Formula, Case, Functional, Remark, Result
CHCHCHCHC* → CHCHCHCH* + C* on Si-terminated TiSi2(111) in the C54 structure, -, harmonic transition-state theory on RPBE//rev-vdW-DF2, the surface itself rearranges, "log10 of the forward rate coefficient in s⁻¹ at 200 °C -0.8; log10 of the forward rate coefficient in s⁻¹ at 300 °C 1.5; log10 of the forward rate coefficient in s⁻¹ at 400 °C 3.1; log10 of the reverse rate coefficient in s⁻¹ per surface site at 300 °C, for unit coverages of the reacting species 7.8"
"GaN (wurtzite), Sc content 41.7% of cation sites", "(0001) thin film under +3% biaxial strain, one quasirandom Ga28Sc20N48 supercell", r2SCAN+rVV10, -, mass density 4.822 g/cm3; effective frequency of polar phonons polarized perpendicular to c 509 cm-1; effective polar phonon frequency parallel to c 387 cm-1
amorphous Al2O3 with 7.2 OH groups/nm², "C atom (bonded to 2 H, N and C) of intact adsorbed BuNH2, surface coverage 0.90 nm⁻²", PBEsol ΔSCF on r2SCAN+rVV10 geometries, "not checked against measurements; one small patch, and a learned potential made the glass; the surface is metastable, as it has a lower form", "core-level C 1s binding-energy shift (relative to C bonded to 2 H, N and C in gaseous BuNH2) 0.34 eV"
nitrogen-on-oxygen substitutional defect in amorphous indium-gallium-zinc oxide (In:Ga:Zn molar ratio of 4:2:3), "O site, d(In–O) = 2.05, 2.10, 2.11 Å in the defect-free cell", DFT (r2SCAN), "a learned potential made the glass; not checked against measurements, and a related check on crystals missed; one site in one model", (+/−) transition level above the valence band 0.81 eV
the aqueous cleavage of the Si-O bond of Si(OH)3-OSiH3 (a cluster model of SiO2) by HF, "4 further explicit waters, etchant at 1 mol/L, associative path", ωB97M-V/SMD//B3LYP-D4, this method missed its lab check, ΔEel(separated reactants → reactant complex) -51.1 kJ mol⁻¹; electronic energy of the Si–F bond-forming first transition state with respect to the separated reactants -19.9 kJ mol⁻¹; electronic energy of the first intermediate (adduct) relative to the separated reactants -41.2 kJ mol⁻¹; second-step (H transfer) transition-state electronic energy relative to the reactants at infinite separation -28.1 kJ mol⁻¹; ΔEel(separated reactants → adduct IM2) -32.1 kJ mol⁻¹; electronic energy of TS3 (Si-O bond cleavage) relative to the separated reactants -34.2 kJ mol⁻¹
corundum-type gallium oxide, boron replacing gallium, DD-RSH-CAM, the host's gap may be too wide, (+/0) donor level above the valence band 2.01 eV; (+/0) donor level below the conduction band 3.89 eV
CH3CNCH3* → CH3NCCH2* + H* on Al/Ni-terminated NiAl(110), -, r2SCAN+rVV10//rev-vdW-DF2, not checked against measurements, reaction energy for separately adsorbed reactants and products 0.16 eV
amorphous In-Ga oxide (In:Ga = 1:2), "O atom (bonded to 1 In and 2 Ga at 1.86 to 2.14 Å), defect-free, quenched sample 2", r2SCAN with semicore states, such values missed their lab check; a learned potential made the glass, ¹⁷O quadrupole coupling constant (C_Q) 3.23 MHz
gas-phase reaction Zr(iBu)(OMe)3 → ZrH(OMe)3 + Me2C=CH2, -, r2SCAN-D4//PBE0-D3(BJ), not checked against measurements, ΔH_298K for the reaction 102.3 kJ mol⁻¹
RhCl(CO)(ads) on RhAl(110) with Al/Rh termination, -, rev-vdW-DF2, -, shortest Rh–Al bond length between adsorbate and surface 2.39 angstrom; shortest bond between an Rh atom of the adsorbate and an Rh atom of the surface 2.74 angstrom; shortest C–Rh bond length between adsorbate and surface 2.11 angstrom; shortest Cl–Rh bond length between adsorbate and surface 2.60 angstrom; Rh–C bond length in the adsorbate 1.93 angstrom; C–O bond length in the adsorbate 1.18 angstrom
baddeleyite-type (P21/c) ZrO2 with 6.25% of O sites left empty and no charge compensation of the vacancies, "Zr32O60 supercell, zero stress", hybrid DFT (HSE06), not checked against measurements, "εr^S (static, mean) 19.5; tr(ε∞)/3 5.55; lowest principal clamped static permittivity ε^S 16.3; intermediate principal value of the clamped static dielectric tensor 20.2; highest principal component of the static clamped-strain permittivity 22.0"
SiHI + F⁺ + 2e⁻ channel in the electron ionization of gas-phase SiHFI, -, r2SCAN-D4//ωB97X-D3(BJ), not checked against measurements, thermochemical threshold Eth(0 K) 22.82 eV
"thermal ALD of rhodium on Rh(111) with Rh(CH2CHCH2)3 as the precursor, followed by O2 and then CH3OH", "doses: 10 Pa for 2 s then 100 Pa for 10 s then 100 Pa for 10 s, with 5 s purges", a mean-field microkinetic model on optB88-vdW//rev-vdW-DF2 (worse than guessing on published processes), "this model missed its lab check; depends on steps whose barriers are unknown; the model has no sink for the precursor's carbon, so any that stays limits growth", "lower bound of the atomic layer deposition temperature window, scanned over 50–400 °C 150 °C"
TS of the addition channel leading to W(SiH3O)2Cl2 in the gas-phase reaction of WO2Cl2 with Si2H6, on the singlet surface, ωB97X-D3(BJ), spin-contaminated, r_Si–Si (bond being broken) 2.58 angstrom; Mayer bond order of the breaking Si-Si bond 0.63; Si-O distance (shorter forming bond) 1.98 Å; Si-O Mayer bond order (shorter forming bond) 0.55; Si-O distance (longer forming bond) 2.00 Å; Si-O Mayer bond order (longer forming bond) 0.53
NH3 adsorbed on α-quartz SiO2(10-10) with 7.6 vicinal silanols per nm², "molecular adsorbate, areal density 0.76 nm⁻²", ωB97M-V//r2SCAN+rVV10, the same calculation in r2SCAN+rVV10 missed its lab check, "electronic adsorption energy ΔE_ads, exothermic negative -0.65 eV"
"HfCp(NMe2)3 adsorbed on chlorinated rutile TiO2(110), with 2.6 terminal Cl and 2.6 bridging Cl per nm²", "molecular adsorbate, areal density 0.87 nm⁻²", r2SCAN+rVV10, "the gap nearly closes, so it's sensitive to the cell and method", shortest non-bonded adsorbate H to surface Ti distance 2.85 angstrom; maximum adsorption-induced Hf–N bond length change 0.035 angstrom; maximum adsorption-induced Hf–C bond length change -0.032 angstrom; maximum adsorption-induced C–N bond length change -0.014 angstrom